DFT results

formula & space group & case & functional & (S²σ/τ)_max at T = 300 K [×10¹⁰ W/(m K² s)] & (S²σ/τ)_max at T = 600 K [×10¹⁰ W/(m K² s)] & (S²σ/τ)_max at T = 900 K [×10¹⁰ W/(m K² s)] \\
\hline
vanadium oxide V₂O₅ & Pnma, #62 & free carriers (electrons) & HSE06 with spin–orbit coupling & 10 & 17 & 19 \\
zinc beryllium sulfide ZnBeS₂ & Pmc2₁, #26 & free carriers (electrons) & r2SCAN with spin–orbit coupling & 13 & 44 & 86 \\